Calculated properties

C11H14BCoF4 in Cc was studied in r2SCAN+rVV10, where its electrons per atom (filled shells, Co 3d) equals 7.5, its band centre from the valence band top (filled shells, Co 3d) equals -0.96 eV, its electrons per atom (filled shells, B 2p) equals 0.8, its band centre from the valence band top (filled shells, B 2p) equals -6.45 eV, its electrons per atom (filled shells, C 2p) equals 2.9 and its band centre from the valence band top (filled shells, C 2p) equals -4.39 eV. La4SnS3 in I4/mmm, no. 139 was studied in r2SCAN+rVV10, where its electrons per atom (filled shells, La 5d) equals 2.0, its electrons per atom (filled shells, La 4f) equals 0.2, its band centre from the Fermi level (filled shells, La 4f) equals -2.26 eV, its electrons per atom (filled shells, Sn 5s) equals 1.3, its band centre from the Fermi level (filled shells, Sn 5s) equals -7.17 eV and its electrons per atom (filled shells, Sn 5p) equals 2.8. Within r²SCAN, Sc3BS6 in Cmc2_1, no. 36 is found to have a mean Bader charge (Sc) of 1.87 e, a mean Bader charge (B) of 1.61 e and a mean Bader charge (S) of -1.20 e. Within r²SCAN, GdTl3 in Pm-3m is found to have an interband ε2 (3 eV) of 10 and an interband ε2 (5 eV) of 5.6. Within r²SCAN, Cs2RbPa2O7 in I4/mmm, no. 139 is found to have a states at Fermi level with spin-orbit coupling of 0.31 per eV per atom. Within r²SCAN, Y3AgAu2 in P4/mmm, no. 123 is found to have a plasma frequency of 5.11 eV, a rms Fermi velocity of 6.62 ×10⁵ m/s, a resistivity times mean free path of 12.9 ×10⁻¹⁶ Ω m², a lowest plasma frequency of 4.89 eV, a highest plasma frequency of 5.21 eV and a resistivity times mean free path along best axis of 12.3 ×10⁻¹⁶ Ω m². Within r²SCAN, Ag4AlSn in P4/mmm, no. 123 is found to have an energy of formation of 0.04 eV/atom. Within r²SCAN, Ba2Cu3 in R-3m, no. 166 is found to have a states at the Fermi level per eV per atom of its element (Ba 5d) of 0.71 and a states at the Fermi level per eV per atom of its element (Cu 3d) of 0.048. Within r²SCAN, CmP3O9·3H2O in P-6, no. 174 is found to have an electron density of states mass of 27 m_e, an effective density of conduction states at 300 K of 3.5e+21 per cm³, a distance to the next conduction band of its spin of 0.00 eV, a distance to the conduction bottom of the other spin of 0.50 eV, a hole mass of 17 m_e and a hole density of states mass of 19 m_e. Within r²SCAN, CaHfIr2 in P4/mmm, no. 123 is found to have a field gradient Vzz (Ca) of -2.39 ×10²¹ V/m², a field gradient's asymmetry (Ca) of 0.00, a quadrupole coupling size (Ca) of 2.36 MHz, a highest NQR line (Ca) of 0.505 MHz, a field gradient Vzz (Hf) of -2.70 ×10²¹ V/m² and a field gradient's asymmetry (Hf) of 0.00. Within r²SCAN, ScIrGa in Pnma, no. 62 is found to have a wavelength (dip in reflectance) of 550 nm and a reflectance (dip in reflectance) of 50 %. HfSn(BO3)2 in R-3, no. 148 was studied in r2SCAN shifted to the HSE06 gap, where its refractive index at long wavelengths equals 1.99, its electronic permittivity equals 3.96, its refractive index at 589 nm equals 2.04, its birefringence at long wavelengths equals 0.068, its birefringence at 589 nm equals 0.072 and its Abbe number equals 27. Within GW (G0W0 from r2SCAN), Hg2Cd2ZnTe5 in I-4m2, no. 119 is found to have a theoretical least direct gap of 0.89 eV, a quasiparticle weight at valence top of 0.73, a quasiparticle weight at conduction bottom of 0.75, a theoretical band gap with spin-orbit coupling of 0.65 eV and a theoretical least direct gap with spin-orbit coupling of 0.65 eV. Cs2Pt3Po4 in Fmmm, no. 69 was studied in r2SCAN shifted to the HSE06 gap + spin-orbit coupling, where its theoretical onset above band gap equals 0.18 eV, its onset of direct absorption at 10 per μm equals 1.42 eV, its direct absorption at 589 nm equals 32 per μm and its efficiency of an ideal solar cell 0.5 μm thick by direct absorption equals 24.8 %. Within r2SCAN+U, Li6CoFe(CO3)2(PO4)2 in Pm, no. 6 is found to have an electron density of states mass of 20 m_e, an effective density of conduction states at 300 K of 2.3e+21 per cm³, a distance to the next conduction band of its spin of 0.93 eV, a hole mass of 8.9 m_e, a hole density of states mass of 9.3 m_e and an effective density of valence states at 300 K of 7.1e+20 per cm³. Within r²SCAN, Nb3O7F in Cmmm, no. 65 is found to have an electrons per atom (filled shells, Nb 4d) of 2.4, a band centre from the valence band top (filled shells, Nb 4d) of -4.10 eV, an electrons per atom (filled shells, O 2p) of 4.8, a band centre from the valence band top (filled shells, O 2p) of -2.63 eV, an electrons per atom (filled shells, F 2p) of 5.6 and a band centre from the valence band top (filled shells, F 2p) of -4.02 eV. Cu2O(PO4) in Pnnm, no. 58 was studied in r²SCAN, where its nearest neighbours (P–O) equals 1.52 Å and its nearest neighbours (Cu–O) equals 1.83 Å. La8NiCu2 in C2/m, no. 12 was studied in r²SCAN, where its elastic constant (C46) equals 3.9 GPa. Within HSE, spinel CuCr2Te4 is found to have a theoretical band gap of 0.00 eV. Within r2SCAN+rVV10, Y6BiSe5 in C2/m, no. 12 is found to have a states at the Fermi level per eV per atom of its element (Y 4d) of 0.70, a states at the Fermi level per eV per atom of its element (Bi 6s) of 0.005, a states at the Fermi level per eV per atom of its element (Bi 6p) of 0.16 and a states at the Fermi level per eV per atom of its element (Se 4p) of 0.063. Within r²SCAN, Mg2Au6Al in P4_2/mnm, no. 136 is found to have a resistivity times mean free path along worst axis of 18.3 ×10⁻¹⁶ Ω m². Within r²SCAN, Sc4IrPd3 in P4/mmm, no. 123 is found to have a mean Bader charge (Sc) of 1.61 e, a mean Bader charge (Ir) of -1.84 e and a mean Bader charge (Pd) of -1.53 e. Within r2SCAN+rVV10, Er4Sb3 in I-43d, no. 220 is found to have a field gradient Vzz (Sb) of 7.95 ×10²¹ V/m², a field gradient's asymmetry (Sb) of 0.00, a quadrupole coupling size (Sb) of 104 MHz and a highest NQR line (Sb) of 31.3 MHz. Within r2SCAN+U shifted to the HSE06 gap, BaNiRu2O8 in C2/m, no. 12 is found to have a theoretical onset above band gap of 0.33 eV, an onset of direct absorption at 10 per μm of 2.94 eV, a direct absorption at 589 nm of 0.00 per μm and an efficiency of an ideal solar cell 0.5 μm thick by direct absorption of 12.5 %. Within r2SCAN+rVV10, MnSe2 in R-3m, no. 166 is found to have a resistivity times mean free path along worst axis of 62.1 ×10⁻¹⁶ Ω m² and a spin polarisation of current of 98 %. TlInW2O8 in C2/c, no. 15 was studied in r²SCAN, where its energy of formation equals -2.08 eV/atom. Within HSE, KAgHgSe2 in C2/m, no. 12 is found to have a theoretical least direct gap of 0.93 eV, a theoretical band gap with spin-orbit coupling of 0.92 eV and a theoretical least direct gap with spin-orbit coupling of 0.92 eV. La3MgAg4 in P4/mmm, no. 123 was studied in r²SCAN, where its states at the Fermi level equals 0.91 per eV per atom. TlTcF6 in R-3m, no. 166 was studied in r²SCAN, where its effective density of valence states at 300 K equals 8.8e+20 per cm³, its distance to the next valence band of its spin equals 0.00 eV and its distance to the valence top of the other spin equals 1.12 eV. Within r²SCAN, Zr4MoZn3 in P4/mmm, no. 123 is found to have an absorption of a small sphere in water (400 to 700 nm) of 12 μm²/μm³ and an absorption of a small sphere in water (700 to 1350 nm) of 5.3 μm²/μm³. Sn-119 Mossbauer data on Y5SnGe2 in I4/mcm, no. 140 was studied in r²SCAN, where its isomer shift against CaSnO3 or SnO2 (Sn) equals 1.70 mm/s, its quadrupole splitting (Sn) equals 0.08 mm/s, its field gradient Vzz (Sn) equals -0.91 ×10²¹ V/m² and its field gradient's asymmetry (Sn) equals 0.00. Within r2SCAN+rVV10, Pd2PtTe6 in C2/m, no. 12 is found to have a states at Fermi level with spin-orbit coupling of 0.42 per eV per atom.